{"compound": "tetragonal Co2BaN2(101) surface", "space_group": "I4/mcm, #140", "system": "10.0 Å thick", "method": "vdW-DF2", "vacuum work function [eV]": 3.7}
{"compound": "hexagonal Pt5Mo(10-10) surface", "space_group": "P-62m, #189", "system": "16.6 Å thick", "method": "r²SCAN+SOC", "vacuum work function [eV]": 5.3}
{"compound": "Co2C", "space_group": "Pnnm", "system": "(110) surface, 9.1 Å film", "method": "DFT-PBEsol", "vacuum work function [eV]": 4.4}
{"compound": "Sc6RhAs2", "space_group": "P-62m", "system": "(10-10) surface, 12.7 Å film", "method": "hybrid DFT (HSE06)", "vacuum work function [eV]": 2.8}
{"compound": "NbMnRuIr", "space_group": "F-43m", "system": "(110) surface, 4.4 Å film", "method": "DFT (r2SCAN)", "vacuum work function [eV]": 4.5}
{"compound": "hexagonal ordered LaNiGe0.5Si0.5(11-20) surface", "space_group": "P-6m2, #187", "system": "8.1 Å thick", "method": "HISS", "vacuum work function [eV]": 3.7}
{"compound": "orthorhombic IrTaSi(110) surface", "space_group": "Pnma, #62", "system": "8.1 Å thick", "method": "hybrid DFT (HSE06)", "vacuum work function [eV]": 4.5}
{"compound": "tetragonal AgPd2Ca3(110) surface", "space_group": "P4/mmm, #123", "system": "10.0 Å thick", "method": "optB86b-vdW", "vacuum work function [eV]": 3.1}
{"compound": "trigonal Al3CuPt(11-20) surface", "space_group": "P3m1, #156", "system": "6.3 Å thick", "method": "DFT (r2SCAN)", "vacuum work function [eV]": 4.7}
{"compound": "Y2CaTe3", "system": "(010)-oriented slab, ca. 9 Å thick, outermost calcium exchanged for strontium", "method": "hybrid DFT (HSE06)", "vacuum work function [eV]": 2.5}
{"compound": "tetragonal Au3TiMg2(101) surface", "space_group": "P4/mmm, #123", "system": "12.1 Å thick", "method": "DFT (LDA)", "vacuum work function [eV]": 3.8}
{"compound": "CoSe2", "space_group": "P-3m1", "system": "sheet, 2 layers", "method": "TM", "vacuum work function [eV]": 5.5}
{"compound": "rhombohedral CuNiBa2(11-20) surface", "space_group": "R3m, #160", "system": "4.3 Å thick", "method": "DFT (r2SCAN)", "vacuum work function [eV]": 2.5}
{"compound": "hexagonal Cu2V(10-10) surface", "space_group": "P6/mmm, #191", "system": "10.7 Å thick", "method": "OFR2", "vacuum work function [eV]": 5.1}
{"compound": "monoclinic Ta2Hf2C3(001) surface", "space_group": "C2/m, #12", "system": "5.3 Å thick", "method": "DFT-PBEsol", "vacuum work function [eV]": 3.9}
{"compound": "monoclinic AuPtHf2(100) surface", "space_group": "P2_1/m, #11", "system": "10.2 Å thick", "method": "DFT-PBEsol", "vacuum work function [eV]": 3.9}